* Pt2Y7Se2 (#44), (010) face, 15.1 Å film: r2SCAN meta-GGA work function 3.55 eV
* In2ZnBa5, (010)-oriented film, about 7 Å thick (on the ordered crystal's own axes), with La for the outermost Ba: r2SCAN meta-GGA work function 2.48 eV
* AgCo (#156), (11-20) face, 8.1 Å film: HSE12 (remark: doubtful: the cells may be in different spin or electronic states, so their differences needn't come from the stated change) work function 4.00 eV
* SrAu6Si (R-3m), (10-10) surface, 3.9 Å film: vdW-DF2 work function 4.24 eV